Relaxed structures from a DFT study of CO adsorbed on fluorinated hexagonal La2O3(0001), with 15.0 F per nm²

They can include metastable forms and reference structures, such as a clean host or a free molecule. Learned potentials proposed many of the starting structures, and made any amorphous part.

A slab (CF18La36O46), relaxed in r2SCAN+rVV10 with the first 45 atoms held:
101
Lattice="11.7859 0 0 -5.893 10.2069 0 0 0 28" pbc="T T F"
O 1.963 1.134 5
O 5.891 1.134 5
O 9.82 1.134 5
O -0.001 4.536 5
O 3.927 4.536 5
O 7.856 4.536 5
O -1.966 7.938 5
O 1.963 7.938 5
O 5.891 7.938 5
La -0.001 2.267 5.603
La 3.928 2.267 5.603
La 7.856 2.267 5.603
La -1.965 5.67 5.603
La 1.963 5.67 5.603
La 5.892 5.67 5.603
La -3.93 9.072 5.603
La -0.001 9.072 5.603
La 3.928 9.072 5.603
O 3.926 0 7.106
O 7.855 0 7.106
O 11.784 0 7.106
O 1.962 3.402 7.106
O 5.891 3.402 7.106
O 9.82 3.402 7.106
O -0.002 6.805 7.106
O 3.926 6.805 7.106
O 7.855 6.805 7.106
La 1.96 1.131 8.585
La 5.888 1.131 8.585
La 9.817 1.131 8.585
La -0.005 4.533 8.585
La 3.924 4.533 8.585
La 7.853 4.533 8.585
La -1.969 7.936 8.585
La 1.96 7.936 8.585
La 5.888 7.936 8.585
O -0.004 2.265 9.241
O 3.924 2.265 9.241
O 7.853 2.265 9.241
O -1.968 5.668 9.241
O 1.96 5.668 9.241
O 5.889 5.668 9.241
O -3.933 9.07 9.241
O -0.004 9.07 9.241
O 3.924 9.07 9.241
O 2.006 1.101 10.959
O -2.034 7.899 10.976
O 5.876 7.995 10.974
O 9.709 1.039 11.111
O 5.887 1.28 11.117
O 3.961 4.524 11.144
O 7.943 4.477 11.149
O -0.011 4.566 11.12
O 1.983 7.911 11.131
La 7.879 2.243 11.734
La 3.816 2.258 11.676
La 1.967 5.64 11.744
La -1.912 5.744 11.717
La 5.97 5.787 11.711
La 3.942 8.983 11.696
La -3.931 9.086 11.736
La -0.102 9.1 11.747
La 0.023 2.176 11.75
O 1.744 3.013 13.184
O -0.297 7.224 13.221
O 4.467 6.732 13.259
O -4.071 7.199 13.389
O -2.146 10.013 13.373
O -5.579 10.197 13.392
O -1.301 2.851 13.549
O 1.165 9.947 13.53
F 6.171 4.32 13.643
F 4.312 2.544 14.09
O 1.942 5.707 14.145
F -2.096 5.345 14.212
F 3.663 9.214 14.156
F 7.836 2.39 14.285
La 2.167 1.189 14.766
La 0.169 4.295 14.825
La -2.073 7.807 14.773
La 1.605 7.914 14.846
La 5.833 8.127 14.784
La 3.974 4.922 14.9
La 5.923 1.01 15.129
La 9.944 1.218 15.122
La 7.801 4.569 15.5
F -3.913 9.133 15.632
F 0.227 2.108 15.868
F 2.331 3.585 15.926
F 5.932 5.968 15.91
F -0.127 6.404 15.916
F -0.276 8.996 15.895
F 3.563 7.078 15.963
F 7.958 0.335 16.19
F 5.978 3.228 16.183
F 3.902 0.909 16.284
F 9.644 3.357 16.287
F 5.198 9.78 16.305
F -3.195 6.521 16.412
C 7.633 4.584 18.454
O 7.587 4.702 19.569

A slab (CF18La36O46), relaxed in r2SCAN+rVV10 with the first 45 atoms held:
101
Lattice="11.7859 0 0 -5.893 10.2069 0 0 0 28" pbc="T T F"
O 1.963 1.134 5
O 5.891 1.134 5
O 9.82 1.134 5
O -0.001 4.536 5
O 3.927 4.536 5
O 7.856 4.536 5
O -1.966 7.938 5
O 1.963 7.938 5
O 5.891 7.938 5
La -0.001 2.267 5.603
La 3.928 2.267 5.603
La 7.856 2.267 5.603
La -1.965 5.67 5.603
La 1.963 5.67 5.603
La 5.892 5.67 5.603
La -3.93 9.072 5.603
La -0.001 9.072 5.603
La 3.928 9.072 5.603
O 3.926 0 7.106
O 7.855 0 7.106
O 11.784 0 7.106
O 1.962 3.402 7.106
O 5.891 3.402 7.106
O 9.82 3.402 7.106
O -0.002 6.805 7.106
O 3.926 6.805 7.106
O 7.855 6.805 7.106
La 1.96 1.131 8.585
La 5.888 1.131 8.585
La 9.817 1.131 8.585
La -0.005 4.533 8.585
La 3.924 4.533 8.585
La 7.853 4.533 8.585
La -1.969 7.936 8.585
La 1.96 7.936 8.585
La 5.888 7.936 8.585
O -0.004 2.265 9.241
O 3.924 2.265 9.241
O 7.853 2.265 9.241
O -1.968 5.668 9.241
O 1.96 5.668 9.241
O 5.889 5.668 9.241
O -3.933 9.07 9.241
O -0.004 9.07 9.241
O 3.924 9.07 9.241
O 2.009 1.099 10.962
O -2.033 7.902 10.974
O 5.882 7.993 10.972
O 9.711 1.038 11.104
O 5.883 1.281 11.116
O 3.955 4.524 11.141
O -0.008 4.566 11.123
O 1.982 7.914 11.132
O 7.942 4.476 11.157
La 7.88 2.237 11.726
La 3.814 2.261 11.685
La -1.911 5.747 11.708
La 5.962 5.786 11.711
La 3.946 8.98 11.692
La -3.93 9.084 11.738
La -0.103 9.102 11.748
La 0.021 2.174 11.751
La 1.97 5.645 11.75
O 1.737 3.009 13.184
O 4.459 6.75 13.246
O -0.29 7.234 13.222
O -4.066 7.16 13.397
O -2.158 10.01 13.383
O -5.568 10.186 13.385
O 1.143 9.949 13.542
O -1.311 2.842 13.552
F 6.132 4.297 13.631
F 4.301 2.545 14.119
F 3.656 9.239 14.142
F -2.057 5.349 14.191
O 1.948 5.708 14.16
F 7.824 2.38 14.263
La 2.157 1.179 14.771
La 0.172 4.291 14.821
La -2.069 7.803 14.781
La 1.601 7.929 14.847
La 5.819 8.134 14.775
La 3.96 4.926 14.937
La 5.918 1.014 15.148
La 9.925 1.226 15.14
La 7.81 4.591 15.407
F -3.914 9.117 15.636
F 0.207 2.108 15.873
F 2.298 3.552 15.913
F 5.958 5.973 15.879
F -0.119 6.407 15.914
F 3.584 7.123 15.947
F -0.288 9 15.906
F 7.951 0.294 16.186
F 6.088 3.214 16.232
F 3.893 0.931 16.302
F 9.596 3.367 16.28
F 5.198 9.786 16.3
F -3.169 6.472 16.409
C 4.134 4.636 17.898
O 4.251 4.421 18.994

A slab (CF18La36O46), relaxed in r2SCAN+rVV10 with the first 45 atoms held:
101
Lattice="11.7859 0 0 -5.893 10.2069 0 0 0 28" pbc="T T F"
O 1.963 1.134 5
O 5.891 1.134 5
O 9.82 1.134 5
O -0.001 4.536 5
O 3.927 4.536 5
O 7.856 4.536 5
O -1.966 7.938 5
O 1.963 7.938 5
O 5.891 7.938 5
La -0.001 2.267 5.603
La 3.928 2.267 5.603
La 7.856 2.267 5.603
La -1.965 5.67 5.603
La 1.963 5.67 5.603
La 5.892 5.67 5.603
La -3.93 9.072 5.603
La -0.001 9.072 5.603
La 3.928 9.072 5.603
O 3.926 0 7.106
O 7.855 0 7.106
O 11.784 0 7.106
O 1.962 3.402 7.106
O 5.891 3.402 7.106
O 9.82 3.402 7.106
O -0.002 6.805 7.106
O 3.926 6.805 7.106
O 7.855 6.805 7.106
La 1.96 1.131 8.585
La 5.888 1.131 8.585
La 9.817 1.131 8.585
La -0.005 4.533 8.585
La 3.924 4.533 8.585
La 7.853 4.533 8.585
La -1.969 7.936 8.585
La 1.96 7.936 8.585
La 5.888 7.936 8.585
O -0.004 2.265 9.241
O 3.924 2.265 9.241
O 7.853 2.265 9.241
O -1.968 5.668 9.241
O 1.96 5.668 9.241
O 5.889 5.668 9.241
O -3.933 9.07 9.241
O -0.004 9.07 9.241
O 3.924 9.07 9.241
O 2.004 1.1 10.962
O -2.035 7.904 10.973
O 5.876 7.996 10.973
O 9.711 1.039 11.111
O 5.887 1.276 11.122
O 3.956 4.522 11.145
O 7.946 4.476 11.145
O -0.007 4.564 11.12
O 1.982 7.913 11.129
La 7.878 2.246 11.725
La 3.815 2.257 11.678
La 1.966 5.647 11.749
La -1.907 5.748 11.71
La 5.971 5.786 11.703
La 3.943 8.981 11.698
La -3.932 9.084 11.737
La 0.023 2.176 11.752
La -0.1 9.094 11.758
O 1.747 3.015 13.19
O 4.464 6.723 13.243
O -0.311 7.212 13.215
O -4.076 7.167 13.388
O -2.166 10.005 13.376
O -5.585 10.186 13.396
O -1.295 2.842 13.559
F 6.161 4.275 13.605
O 1.141 9.923 13.567
F 4.307 2.53 14.101
F -2.081 5.332 14.191
O 1.939 5.714 14.161
F 3.651 9.21 14.158
F 7.837 2.366 14.263
La 2.163 1.177 14.77
La 0.174 4.288 14.829
La -2.08 7.791 14.772
La 5.821 8.116 14.784
La 3.969 4.91 14.88
La 1.6 7.913 14.897
La 5.917 1.009 15.146
La 9.942 1.213 15.129
La 7.806 4.564 15.43
F -3.921 9.117 15.634
F 0.223 2.102 15.878
F 2.33 3.586 15.93
F 5.944 5.939 15.87
F -0.155 6.395 15.918
F 3.628 7.071 15.933
F -0.323 9.004 15.903
F 7.953 0.354 16.22
F 6.035 3.225 16.197
F 3.889 0.926 16.297
F 9.607 3.351 16.284
F 5.178 9.762 16.315
F -3.198 6.471 16.402
C 1.756 8.18 17.863
O 1.865 8.387 18.961

A slab (CF18La36O46), relaxed in r2SCAN+rVV10 with the first 45 atoms held:
101
Lattice="11.7859 0 0 -5.893 10.2069 0 0 0 28" pbc="T T F"
O 1.963 1.134 5
O 5.891 1.134 5
O 9.82 1.134 5
O -0.001 4.536 5
O 3.927 4.536 5
O 7.856 4.536 5
O -1.966 7.938 5
O 1.963 7.938 5
O 5.891 7.938 5
La -0.001 2.267 5.603
La 3.928 2.267 5.603
La 7.856 2.267 5.603
La -1.965 5.67 5.603
La 1.963 5.67 5.603
La 5.892 5.67 5.603
La -3.93 9.072 5.603
La -0.001 9.072 5.603
La 3.928 9.072 5.603
O 3.926 0 7.106
O 7.855 0 7.106
O 11.784 0 7.106
O 1.962 3.402 7.106
O 5.891 3.402 7.106
O 9.82 3.402 7.106
O -0.002 6.805 7.106
O 3.926 6.805 7.106
O 7.855 6.805 7.106
La 1.96 1.131 8.585
La 5.888 1.131 8.585
La 9.817 1.131 8.585
La -0.005 4.533 8.585
La 3.924 4.533 8.585
La 7.853 4.533 8.585
La -1.969 7.936 8.585
La 1.96 7.936 8.585
La 5.888 7.936 8.585
O -0.004 2.265 9.241
O 3.924 2.265 9.241
O 7.853 2.265 9.241
O -1.968 5.668 9.241
O 1.96 5.668 9.241
O 5.889 5.668 9.241
O -3.933 9.07 9.241
O -0.004 9.07 9.241
O 3.924 9.07 9.241
O 2.005 1.1 10.962
O -2.035 7.903 10.974
O 5.877 7.996 10.973
O 9.711 1.039 11.111
O 5.887 1.277 11.121
O 3.956 4.522 11.144
O 7.946 4.477 11.146
O -0.008 4.564 11.12
O 1.982 7.913 11.129
La 7.878 2.245 11.725
La 3.815 2.257 11.68
La 1.967 5.647 11.747
La -1.908 5.747 11.711
La 5.97 5.786 11.704
La 3.943 8.982 11.697
La -3.932 9.084 11.739
La 0.023 2.176 11.752
La -0.102 9.096 11.756
O 1.747 3.014 13.189
O 4.462 6.724 13.244
O -0.306 7.22 13.219
O -4.075 7.167 13.391
O -2.165 10.005 13.377
O -5.583 10.187 13.395
O -1.296 2.845 13.558
F 6.158 4.28 13.609
O 1.142 9.924 13.561
F 4.308 2.531 14.104
F -2.078 5.337 14.193
O 1.937 5.713 14.156
F 3.653 9.213 14.154
F 7.836 2.368 14.263
La 2.163 1.178 14.771
La 0.173 4.29 14.831
La -2.078 7.795 14.778
La 5.82 8.118 14.785
La 3.966 4.915 14.884
La 1.597 7.915 14.883
La 5.92 1.009 15.148
La 9.941 1.214 15.13
La 7.804 4.569 15.429
F -3.921 9.118 15.634
F 0.222 2.103 15.878
F 2.329 3.585 15.929
F 5.938 5.942 15.874
F -0.149 6.399 15.913
F 3.609 7.079 15.933
F -0.307 9 15.906
F 7.957 0.336 16.205
F 6.041 3.223 16.2
F 3.892 0.915 16.294
F 9.605 3.354 16.281
F 5.182 9.766 16.312
F -3.2 6.475 16.403
O 1.711 8.079 17.85
C 1.966 8.566 18.834
